Simulation summary

aqueous [Pt(C3H3O4)(H2O)3]⁺, square planar, singlet, ligand bound by 1 carboxyl O, protonated at carboxyl O; ligand, in any protonation state: malonate | B3LYP-D4/C-PCM with no outer waters | length of the bond between Pt and the carboxyl O of the ligand 2.004 Å | shortest Pt–O(aqua) bond length 2.035 Å | largest Pt–O_w bond distance 2.066 Å